{"compound": "NbCu₃", "space_group": "P4/mmm", "method": "DFT-LDA", "average DOS within approximately ±0.2 eV of the Fermi level [states/eV per atom]": 0.533, "average Fermi velocity [10⁵ m/s]": 5.219}
{"compound": "HfRhPtMg", "space_group": "I-4m2", "method": "DFT (PBEsol)", "lowest ω_opt(Γ) (< 0 if imaginary) [1/cm]": 125.6, "ab-plane electron-phonon resistivity at 300 K [uOhm cm]": 29.47, "phonon resistivity ρph parallel to c at T = 300 K [uOhm cm]": 3.881, "electron-phonon coupling constant λ": 0.172, "electron mean free path λ (300 K) [nm]": 16.47}
{"compound": "VSn₃O₈", "space_group": "Immm", "method": "DFT (PBEsol)", "remark": "doubtful", "mh* (harmonic average over directions) [m_e]": 2.057}
{"compound": "ScSb2Se2S2Br", "space_group": "C2/m", "method": "r2SCAN+D3(BJ)", "minimum distance from Se to its nearest neighbors [Å]": 2.677, "longest Se bond length in the first coordination shell [Å]": 2.701}